First-principles data

Task: estimate the r2SCAN ΔSCF on r2SCAN+rVV10 geometries result for a C atom (bonded to 3 C and Ru; one of 2 alike) of intact adsorbed tricarbonyl(2,3-dimethylbutadiene)ruthenium on bare, unpassivated (110) RuAl (coverage 1.00 per nm²) (remark: not checked against measurements; at best metastable, as a reacted form is lower).
Answer: initial-state part of the C 1s shift (relative to C bonded to 3 C and Ru in gaseous Ru(dmbd)(CO)3, after adding the adsorbate-free surface's work function) 0.30 eV

Q: What does optB88-vdW//r2SCAN+rVV10 give for the reaction O-H* + Ge2H6 → O-GeH2(GeH3)* + H2 on SiOCH model surface of methylated a-SiO₂ (2.8 Si-CH₃/nm², 1.4 OH/nm²) (1.45 nm² cell) (remark: r2SCAN+rVV10 missed its lab check on barriers; one patch of a glass that a learned potential made; the slab may have a lower form)?
A: The E_a from the adsorbed state is 1.95 eV and the transition-state energy relative to the separated reactants is 1.34 eV.

Task: estimate the rev-vdW-DF2//r2SCAN+rVV10 result for the reaction Sn* + SiCl4(g) → [1 Si in Sn's place]* + SnCl4(g) at a top Sn atom (originally bonded to 5 O) on bare r-SnO₂(110) (r = rutile) (1.29 nm² cell) (remark: not checked against measurements; sensitive to the slab's thickness).
Answer: reaction energy of the conversion -0.88 eV

Task: estimate the RPBE//r2SCAN+rVV10 result for the reaction HF(g) → HF(surface, split or whole) on 1.5 HF/nm² adsorbed on hydroxylated monoclinic ZrO₂(-111) with an initial bridging-OH coverage of 4.5 nm⁻² (1.33 nm² cell) (remark: not checked against measurements; a rebuilt layer, which a real surface needn't reach).
Answer: mean ΔE_rxn from zero up to this coverage -1.34 eV and mean reaction energy between 0.8 nm⁻² and this coverage -1.32 eV

Task: estimate the LC-ωPBE-D3(BJ)/SMD//B3LYP-D4 with no outer waters result for the conversion of [Mn(H₂O)₆]²⁺ to dissolved [Mn(C₂O₄)(H₂O)₄] in water with uptake of one C₂O₄²⁻ and loss of 2 H₂O (ligand, in any protonation state: oxalate) (remark: the same calculation in ωB97M-V/SMD missed its lab check; the method's mean absolute error on like measurements is 8.8 log units).
Answer: log K for binding at 25 °C 13.4

Task: estimate the ωB97X-D3(BJ) result for gaseous [LiI]2 (name: lithium iodide dimer).
Answer: Hirshfeld charge on each Li atom 0.35 e and Hirshfeld charge on each I atom -0.35 e

Task: estimate the GGA-PBEsol result for the band of the Hf-F stretch of F bonded to two Hf (mixed with the antisymmetric Hf-F stretch of F bonded to three Hf; skeletal bend at Hf bonded to five F and three O; 6 modes per cell) on fluorinated monoclinic HfO2(-111), with 18.3 F per nm² (1.3 nm² cell) (remark: not checked against measurements; less sure, as it couples to atoms that were held; rough, from few k-points).
Answer: per-cell infrared absorption intensity summed over x and y in the surface plane 500 km/mol

Q: What does r²SCAN give for an In atom (with a share of the trapped electrons; neighbours O at 2.18, 2.21, 2.21, 2.34 and 2.36 Å; nearest metal In at 2.90 Å; 2.64 Å from the defect) at interstitial H (charge -1; as a hydroxyl; nearest metals In at 2.6 Å, In at 2.6 Å, Zn at 2.7 Å, Zn at 2.8 Å and Zn at 3.0 Å) in amorphous In-Ga-Zn oxide (In:Ga:Zn = 2:1:2) (remark: not checked against measurements; a learned potential made the glass; it may ionize in a larger cell; metals trap two of the electrons, and in HSE06 such forms are almost never as stable as charge +1; includes a lasting rearrangement of the glass; without the cell's charged background, about 0.2 eV higher per unit of positive charge; with the core hole its sign may differ)?
A: The initial-state In 1s core-level binding energy shift relative to the In average in the defect-free film is 0.06 eV and the defect-induced initial-state shift in the In 1s binding energy of the same atom is 0.14 eV.

Task: estimate the a collision-limit estimate on r2SCAN-D4//PBE0-D3(BJ) result for the gas-phase reaction TeCl(OEt) → TeCl + OEt (remark: not checked against measurements; spin-orbit coupling is treated only roughly).
Answer: common logarithm of an upper bound on the high-pressure-limit rate constant in s⁻¹ at 200 °C -4.0, common logarithm of an upper bound on the high-pressure-limit rate constant in s⁻¹ at 300 °C -0.1 and common logarithm of an upper bound on the high-pressure-limit rate constant in s⁻¹ at 400 °C 2.7

Q: What does r2SCAN + Boltzmann transport with a constant relaxation time give for Y₂Ni₂In in P4/mbm, #127 (r2SCAN structure) (remark: this method missed its lab check on Hall coefficients for a constant mean free path; a component's sign depends on the scattering that is assumed)?
A: The ordinary Hall effect (OHE) coefficient in a weak a-axis magnetic field at 295 K (negative for electrons) is -0.923 ×10⁻¹⁰ m³/C, the ordinary weak-field Hall coefficient at 295 K with the field along the c axis (negative for electron-like carriers) is -1.87 ×10⁻¹⁰ m³/C and the ordinary ⟨R_H⟩ (295 K, B → 0, orientation average) is -1.24 ×10⁻¹⁰ m³/C.

Task: estimate the HISS result for Zn on Si's site next to a vacancy of Si in diamond cubic Si in Fd-3m (net spin 1 μB at charge -1 and 2 μB at charge -2, in a metastable form at charge -2) (remark: it has rearranged away from the named sites; the spin is unsure; this method missed its lab check).
Answer: double acceptor level (-/2-) above E_v 1.11 eV and double acceptor level (-/2-) below E_c 0.31 eV

Task: estimate the ωB97M-V/C-PCM//B3LYP-D4 result for the aqueous cleavage of the Si-O bond of Si(OH)2F-OSiH3 (a cluster model of SiO2) by H2F3⁻ (3 further explicit waters, etchant at 1 mol/L, associative path) (remark: this method missed its lab check; the change with temperature is unreliable).
Answer: log10 of the Eyring rate constant per bond (s⁻¹) at 80 °C and 1 M etchant 5.0

Task: estimate the r2SCAN+rVV10 result for ZrO₂ (polar orthorhombic, Pca2_1) co-doped with Ga on 3.12% and Sc on 3.12% of cation sites, with charge-compensating vacancies on 1.56% of the O sublattice (stress-free, one quasi-random Zr30GaScO63 cell, lowest unconstrained path found for polarization reversal in 32 formula units) (remark: not checked against measurements).
Answer: ferroelectric switching energy barrier 29.9 meV per formula unit

Task: estimate the transition-state theory on r2SCAN+rVV10 result for the etch step ClF3(g) → ClF2 (near the surface, with no covalent bond to it) + F (on 1 S), where the ClF2 is held as an anion (ClF3 breaking its Cl-F bond) on monolayer WS2 (1.39 nm² cell) (remark: not checked against measurements).
Answer: common logarithm of the rate in s⁻¹ per empty site for crossing the barrier from the gas at 1 Torr and 25 °C 1.2, common logarithm of the rate in s⁻¹ per empty site for crossing the barrier from the gas at 1 Torr and 250 °C 1.6, common logarithm of the rate in s⁻¹ per empty site for crossing the barrier from the gas at 1 Torr and 600 °C 2.1, log10 of the elementary-step rate constant in s⁻¹ from the adsorbed state at T = 25 °C 6.7, log10 of the elementary-step rate constant in s⁻¹ from the adsorbed state at T = 250 °C 9.4 and log10 of the elementary-step rate constant in s⁻¹ from the adsorbed state at T = 600 °C 10.8

Q: What does CCSD(T)//ωB97X-D3(BJ) give for the gas-phase dissociation MoO2EtCl → Mo(O)EtCl + O (remark: not checked against measurements; some of this molecule's thresholds have a large triples correction; a ground state's spin is unsure)?
A: The D_0 is 6.51 eV.

Task: estimate the ωB97X-D3(BJ) result for the gas-phase silyl-transfer TS leading from the reactants SiHCl₃ and Si₂Cl₆ to the products SiHCl₂SiCl₃ and SiCl₄ (singlet path).
Answer: Si···Cl separation in the bond undergoing cleavage 2.20 Å, Mayer bond order of the breaking Si–Cl bond 0.74, breaking Si-Si bond distance 2.97 Å, breaking Si···Si Mayer bond order 0.35, interatomic distance of the nascent Si-Si bond 2.76 Å and Mayer bond-order index for the developing Si-Si bond 0.48

Q: What does RPBE//rev-vdW-DF2 give for the NO adlayer on the Mo/Si-terminated (110) surface of tetragonal MoSi₂ (1.25 nm² cell) (remark: not checked against measurements)?
A: The ΔE_ads per adsorbate (mean, 2.4 nm^-2, negative = exothermic) is -2.37 eV, the ΔE_ads per adsorbate (mean, 5.6 nm^-2, negative = exothermic) is -2.00 eV, the ΔE_ads per adsorbate (mean, 8.0 nm^-2, negative = exothermic) is -1.70 eV, the ΔE_ads per adsorbate (mean, 8.8 nm^-2, negative = exothermic) is -1.56 eV and the ΔE_ads per adsorbate (mean, 9.6 nm^-2, negative = exothermic) is -1.45 eV.

Q: What does r2SCAN + a wind-force scattering model give for the jump of one host Os atom into a neighboring Os vacancy in OsAl in Pm-3m (3 Å jump with fractional vector 1, 0, 0) (remark: this method missed its lab check; its sign is often wrong in transition metals)?
A: The wind effective valence times resistivity, K, with the current parallel to the atomic jump (negative sign for a wind force along the electron flow) is -92 uOhm cm.

Q: What does a collision-limit estimate on PBE0-D3(BJ) give for the gas-phase reaction Ir(dmamp)3 → Ir(dmamp)2 + dmamp (dmamp: 1-dimethylamino-2-methyl-2-propoxo) (remark: not checked against measurements; the functionals disagree widely)?
A: The common logarithm of an upper bound on the high-pressure-limit rate constant in s⁻¹ at 200 °C is 3.1, the common logarithm of an upper bound on the high-pressure-limit rate constant in s⁻¹ at 300 °C is 6.6 and the common logarithm of an upper bound on the high-pressure-limit rate constant in s⁻¹ at 400 °C is 8.9.

Task: estimate the harmonic transition-state theory on rev-vdW-DF2 result for the reaction Ti(N(CH3)2)4* → Ti(N(CH3)2)3* + N(CH3)2* on Si-terminated C54-TiSi2(111) precovered with 8.8 Si per nm² (1.82 nm² cell) (remark: this method missed its lab check on clean surfaces' barriers; the surface itself rearranges; the barrier may be far too high, as the path may not begin at the reactant's lowest pose; the search may have missed a lower arrangement of the layer; DFT didn't follow the whole path).
Answer: log10 of the reverse rate constant in s⁻¹ at 300 °C, per site at unit coverages 2.7

Task: estimate the r2SCAN + transition-state theory result for hydrogen interstitial (H_i) in a-InGaZnO₄ quenched at a rate of 270 K/ps (168-atom sample no. 6) (remark: a learned potential made the glass; the activation energy is too high, to judge by measurements).
Answer: log₁₀(D / cm² s⁻¹) at 300 °C for E_F = E_CBM, including trapping at q = -1 -13.2

Q: What does ωB97M-V/SMD//B3LYP-D4 give for the aqueous cleavage of the Sn-O bond of Sn(OH)3-OZn(OH)(H2O)2 (a cluster model of an oxide of In, Ga, Zn or Sn, such as IGZO or ITO) by H2O2 (keeping its O-O bond) (3 further explicit waters, etchant at 1 mol/L, a path on which the metal first binds the new group) (remark: this method missed its lab check; includes the metal's uptake of water; the metal may hold too few waters; forms with a further bridge, which can be much lower, were left out)?
A: The E_elec(PC) rel. to isolated reactants is -122.4 kJ/mol.

Task: estimate the HSE06 on r2SCAN geometries result for an O atom (bonded to 4 In at 2.17 to 2.33 Å) in amorphous-phase In₂O₃ (defect-free, quenched sample 1) (remark: such values missed their lab check; a learned potential made the glass).
Answer: NQCC C_Q for ¹⁷O 2.56 MHz

Task: estimate the PBE0-D3(BJ)//ωB97X-D3(BJ) result for the gas-phase ion-pair formation e⁻ + Ni(CO)2(CNMe) → Ni(CO)(CNMe)⁻ + CO⁺ + e⁻ (CNMe: methyl isocyanide) (remark: not checked against measurements; the double hybrid and the other functionals disagree).
Answer: thermochemical threshold E_th(0 K) 14.94 eV

Task: estimate the transition-state theory on ωB97M-V//r2SCAN+rVV10 result for the reaction Si-H* + MoO2Cl2 → Si-(MoO2Cl2·H)* on 4H-SiC(0001):H (one Si–H bond per topmost Si) (0.98 nm² cell, gas at 10 Pa) (remark: r2SCAN+rVV10 missed its lab check on sticking probabilities; on the hexagonally stacked one of this polytype's two terraces).
Answer: Arrhenius activation energy of the reaction from the adsorbed state at 250 °C 1.18 eV, log10 of the first-order rate constant for reaction of the adsorbed species, in s⁻¹, at 250 °C 0.2, log10 of the reverse rate constant in s⁻¹ at 250 °C -4.0 and lg(r_f / s⁻¹) per site, reverse reaction excluded, T = 250 °C -9.4

Q: What does B2GP-PLYP-D3(BJ)//ωB97X-D3(BJ) give for the gas-phase ion-pair formation e⁻ + Te(OH)(OEt) → Te(OH)⁻ + OEt⁺ (rearranged) + e⁻ (remark: not checked against measurements)?
A: The thermochemical threshold E_th(0 K) is 6.92 eV.

Q: What does r2SCAN ΔSCF give for the vacancy-vacancy pair (VAl–VO) in alpha-Al₂O₃ (charge -1, atom: Al with 5 O at 1.74 to 2.04 Å, 2.1 Å from the defect) (remark: such values missed their lab check, which had only other elements)?
A: The Al 2p binding energy shift with respect to the pristine bulk is -0.17 eV, the initial-state term of ΔE_B(Al 2p) (defective minus perfect crystal) is -0.23 eV and the final-state term of the Al 2p CLS (referenced to the defect-free bulk) is 0.06 eV.

Task: estimate the PBE0-D3(BJ) result for the gas-phase reaction InMe2(NiPr2) → InMe2(NHiPr) + propene.
Answer: transition-state imaginary wavenumber (magnitude) 966 cm⁻¹, breaking C-H bond length in the transition state 1.696 Å, breaking N-C bond length in the transition state 1.562 Å and d_TS(N-H), forming bond 1.143 Å

Task: estimate the rev-vdW-DF2 result for the reaction Co(tmeda)Cl2* → Co(CH3N(CH3)CH2CHN(CH3)CH3)Cl2* + H* on Al/Co-terminated CoAl(110) (tmeda: tetramethylethylenediamine).
Answer: C-H bond length in the transition state (breaking bond) 1.56 Å, magnitude of the imaginary vibrational wavenumber at the saddle point, slab kept rigid 972 cm⁻¹, net Bader charge of the adsorbate at the transition state -0.80 e and zero-point energy correction to the forward activation energy -0.17 eV

Task: estimate the rev-vdW-DF2 result for the reaction Al(EtCp)(CH3)2* → Al(CH3)2* + (EtCp)* on Al/Ni-terminated NiAl(110) (remark: this method puts whole depositions too far uphill).
Answer: energy change of the surface reaction, each species adsorbed on its own -0.31 eV

Q: What does r²SCAN give for an O atom (neighbours Ga at 1.89 Å (which has 4 O), Ga at 2.09 Å (5 O), In at 2.16 Å (6 O), In at 2.21 Å (5 O)) in a-In-Ga-O (cation ratio In:Ga = 1:1) (defect-free, quenched sample 3) (remark: not checked against measurements; a learned potential made the glass)?
A: The initial-state O 1s core-level binding energy shift relative to the O average in the defect-free film is 0.47 eV.

Task: estimate the r2SCAN ΔSCF result for a Hf atom (bonded to 6 O at 2.00 to 2.31 Å and 1 F at 2.08 Å; bonded to the added F; 3.2 Å into the amorphous HfO2 from the electrode's outer plane) at interstitial F (2.5 Å into the amorphous HfO2 from the electrode's outer plane) in a stack of metal-insulator-metal stack (amorphous HfO₂, TiN(001) electrodes, O excess of 5.2 atoms/nm²) (remark: atoms' shifts narrowly missed their lab check; one small model of the interface; the stack has a lower, rebuilt form; includes a wider rearrangement of the stack; atoms move off their sites; the frozen core made Hf's shifts 21% too large in test molecules).
Answer: change in the same atom's Hf 4f binding energy on introducing the defect 0.01 eV